LiTlNbF6 [P-31c]
functional: r²SCAN
calculated smallest valence-to-conduction band separation at the same k-point: 0.86 eV
calculated band-gap energy (incl. SOC): 0.82 eV

PmLiS₂ [R3̄m]
functional: HSE06
remark: 4f levels left out
calculated smallest valence-to-conduction band separation at the same k-point: 3.58 eV

RbMnGaF6 [P312]
functional: r²SCAN+U
calculated smallest valence-to-conduction band separation at the same k-point: 3.93 eV

Cd₃NaRbS₄ [Cm]
functional: HSE06
calculated smallest valence-to-conduction band separation at the same k-point: 2.36 eV
calculated band-gap energy (incl. SOC): 2.36 eV

TbBi2O4I [P4/mmm]
functional: HSE06
remark: 4f levels left out
calculated smallest valence-to-conduction band separation at the same k-point: 2.65 eV

FeTlS₂ [C2/m]
functional: HSE06
calculated smallest valence-to-conduction band separation at the same k-point: 2.45 eV
calculated band-gap energy (incl. SOC): 2.28 eV

C₆H₈BrN [Pnma]
functional: HSE06
calculated smallest valence-to-conduction band separation at the same k-point: 3.85 eV
calculated band-gap energy (incl. SOC): 3.74 eV
calculated lowest direct bandgap including spin-orbit interaction: 3.75 eV

Cs3CeY2Te6 [C2/m]
functional: HSE06
calculated smallest valence-to-conduction band separation at the same k-point: 2.59 eV

GaNa₂F₅ [Cmcm]
functional: r²SCAN
calculated smallest valence-to-conduction band separation at the same k-point: 6.64 eV

ordered Sr₃As₀.₅P₁.₅ [P2₁/c]
functional: r²SCAN+rVV10
calculated smallest valence-to-conduction band separation at the same k-point: 1.34 eV

PuFeTlO₆ [P3̄1c]
functional: HSE06
calculated smallest valence-to-conduction band separation at the same k-point: 2.22 eV

CaMg2S3 [P-3m1]
functional: HSE06
calculated smallest valence-to-conduction band separation at the same k-point: 4.49 eV
calculated band-gap energy (incl. SOC): 3.86 eV